Simulation summary

Ta2O5 [Cmmm]
functional: PBE
remark: doubtful: it includes the strain energy of another functional's geometry
energy relative to the Pbam structure: -59.44 meV/atom

niobium(V) oxide (Nb2O5) [Pmmn, #59]
functional: PBE+D3(BJ)
energy relative to the Pbam structure: -75.06 meV/atom